Task: estimate the DFT (r2SCAN) result for F substituting for Cu at the Σ5 (310)[001] symmetric tilt grain boundary in fcc Cu (one F atom per 0.20 nm² of boundary, pulled along its normal at 0 K with the lateral lattice held, 40-site bicrystal 3.6 Å across at its narrowest with boundaries 12 Å apart, strain counted from the clean bicrystal's length).
Answer: distance between the Cu-F neighbours that the load stretches most (at 0% strain) 2.12 Å and largest inscribed sphere radius at 0% strain, with atoms treated as points 2.0 Å